Calculated properties

HSE predicts that MnCoFePt₅Pd₂Ni₂ (space group Pm, monoclinic) (remark: doubtful: it includes the strain energy of another functional's geometry) has an E_mix (ref. MnCoFe₆Pd₂Ni₂ and MnCoPt₆Pd₂Ni₂, both Pm) of -3.774 meV per atom.